Zn6Ga2Al in P-1 was studied in r2SCAN, where its elastic tensor component C24 equals -4.4 GPa, its elastic tensor component C25 equals 0.1 GPa, its elastic tensor component C26 equals 1.3 GPa, its elastic tensor component C34 equals -19.7 GPa, its elastic tensor component C35 equals -1.0 GPa and its elastic tensor component C36 equals 0.6 GPa.
Within r2SCAN, AlCuTeSe in I2_12_12_1, #24 is found to have an elastic tensor component C44 of 38.7 GPa, an elastic tensor component C55 of 39.2 GPa and an elastic tensor component C66 of 39.0 GPa.
Within r2SCAN+U, Li4Mn3VP4O16 in Pm, #6 is found to have an elastic tensor component C44 of 48.6 GPa, an elastic tensor component C55 of 51.8 GPa, an elastic tensor component C66 of 40.6 GPa, an elastic tensor component C15 of -0.8 GPa, an elastic tensor component C25 of -2.5 GPa and an elastic tensor component C35 of 0.6 GPa.
Within r2SCAN, Sn2Ga4In3 in P-1, #2 is found to have an elastic tensor component C11 of 58.8 GPa, an elastic tensor component C12 of 40.7 GPa, an elastic tensor component C13 of 51.7 GPa, an elastic tensor component C22 of 60.1 GPa, an elastic tensor component C23 of 32.2 GPa and an elastic tensor component C33 of 56.7 GPa.
Au2Cu2Ge in C2/m, #12 was studied in r2SCAN (remark: elastically unstable), where its elastic tensor component C46 equals -22.1 GPa.
C14H18F6N2O2 in P-1, #2 was studied in r2SCAN+rVV10, where its elastic tensor component C11 equals 20.7 GPa, its elastic tensor component C12 equals 7.8 GPa, its elastic tensor component C13 equals 9.8 GPa, its elastic tensor component C22 equals 31.5 GPa, its elastic tensor component C23 equals 17.2 GPa and its elastic tensor component C33 equals 22.9 GPa.
Within r2SCAN+rVV10, HgBa2 in I4/mmm, #139 is found to have an elastic tensor component C11 of 37.0 GPa, an elastic tensor component C12 of 11.9 GPa, an elastic tensor component C13 of 9.9 GPa, an elastic tensor component C33 of 25.2 GPa, an elastic tensor component C44 of 7.1 GPa and an elastic tensor component C66 of 12.3 GPa.
AlAgGe2O6 in C2/c, #15 was studied in r2SCAN, where its elastic tensor component C44 equals 14.3 GPa, its elastic tensor component C55 equals 32.5 GPa, its elastic tensor component C66 equals 37.2 GPa, its elastic tensor component C15 equals 12.1 GPa, its elastic tensor component C25 equals 9.9 GPa and its elastic tensor component C35 equals 20.9 GPa.
Within r2SCAN, Sc8RuSn2 in Immm is found to have an elastic tensor component C11 of 139 GPa, an elastic tensor component C12 of 43.6 GPa, an elastic tensor component C13 of 42.1 GPa, an elastic tensor component C22 of 128 GPa, an elastic tensor component C23 of 50.4 GPa and an elastic tensor component C33 of 127 GPa.
Within r2SCAN, Y4Pd3Al16 in P4/mmm is found to have an elastic tensor component C11 of 177 GPa, an elastic tensor component C12 of 62.4 GPa, an elastic tensor component C13 of 49.4 GPa, an elastic tensor component C33 of 195 GPa, an elastic tensor component C44 of 55.5 GPa and an elastic tensor component C66 of 86.4 GPa.
Within r2SCAN, ScY2As2 in P4/mbm, #127 is found to have an elastic tensor component C11 of 137 GPa, an elastic tensor component C12 of 59.8 GPa, an elastic tensor component C13 of 49.3 GPa, an elastic tensor component C33 of 156 GPa, an elastic tensor component C44 of 57.2 GPa and an elastic tensor component C66 of 55.7 GPa.
Within r2SCAN+U, Rb2MnCl2F2 in I4/mmm is found to have an elastic tensor component C11 of 58.3 GPa, an elastic tensor component C12 of 36.9 GPa, an elastic tensor component C13 of 11.3 GPa, an elastic tensor component C33 of 45.7 GPa, an elastic tensor component C44 of 7.5 GPa and an elastic tensor component C66 of 37.7 GPa.
Sn2Ti6N in P-3m1, #164 was studied in r2SCAN, where its elastic tensor component C11 equals 204 GPa, its elastic tensor component C12 equals 115 GPa, its elastic tensor component C13 equals 76.2 GPa, its elastic tensor component C33 equals 239 GPa, its elastic tensor component C44 equals 49.9 GPa and its elastic tensor component C14 equals -29.7 GPa.
GaAsO3 in Cm, #8 was studied in r2SCAN (remark: elastically unstable), where its elastic tensor component C11 equals 108 GPa, its elastic tensor component C12 equals 35.9 GPa, its elastic tensor component C13 equals 101 GPa, its elastic tensor component C22 equals 232 GPa, its elastic tensor component C23 equals 125 GPa and its elastic tensor component C33 equals 144 GPa.
Within r2SCAN, HfSi2O6 in C2/c is found to have an elastic tensor component C11 of 180 GPa, an elastic tensor component C12 of 87.3 GPa, an elastic tensor component C13 of 41.2 GPa, an elastic tensor component C22 of 196 GPa, an elastic tensor component C23 of 63.4 GPa and an elastic tensor component C33 of 200 GPa.
Within r2SCAN, Al8Pd3La3 in C2/m, #12 is found to have an elastic tensor component C44 of 55.7 GPa, an elastic tensor component C55 of 31.7 GPa, an elastic tensor component C66 of 40.3 GPa, an elastic tensor component C15 of -12.6 GPa, an elastic tensor component C25 of -15.0 GPa and an elastic tensor component C35 of 16.8 GPa.
Within r2SCAN+U, MgMnV2O6 in Cm is found to have an elastic tensor component C46 of 2.6 GPa.
N2H8P2O6F2 in C2/c, #15 was studied in r2SCAN+rVV10, where its elastic tensor component C46 equals -2.2 GPa.
Within r2SCAN+rVV10, RbKSnSeS2 in P-1 is found to have an elastic tensor component C45 of 0.7 GPa, an elastic tensor component C46 of -0.1 GPa and an elastic tensor component C56 of -0.7 GPa.
Ti4Ru in R-3m was studied in r2SCAN, where its elastic tensor component C11 equals 236 GPa, its elastic tensor component C12 equals 102 GPa, its elastic tensor component C13 equals 93.8 GPa, its elastic tensor component C33 equals 280 GPa, its elastic tensor component C44 equals 70.0 GPa and its elastic tensor component C14 equals 1.7 GPa.
PtGeAs in P21/c was studied in r2SCAN, where its elastic tensor component C46 equals -24.8 GPa.
SnCa4S5 in I4, #79 was studied in r2SCAN, where its elastic tensor component C11 equals 124 GPa, its elastic tensor component C12 equals 32.4 GPa, its elastic tensor component C13 equals 21.1 GPa, its elastic tensor component C33 equals 128 GPa, its elastic tensor component C44 equals 28.7 GPa and its elastic tensor component C66 equals 38.7 GPa.
Within r2SCAN, RhLuGe in Pnma, #62 is found to have an elastic tensor component C11 of 217 GPa, an elastic tensor component C12 of 74.2 GPa, an elastic tensor component C13 of 95.0 GPa, an elastic tensor component C22 of 226 GPa, an elastic tensor component C23 of 129 GPa and an elastic tensor component C33 of 212 GPa.
SrSc2O4 in Cmcm was studied in r2SCAN, where its elastic tensor component C44 equals 101 GPa, its elastic tensor component C55 equals 70.2 GPa and its elastic tensor component C66 equals 81.2 GPa.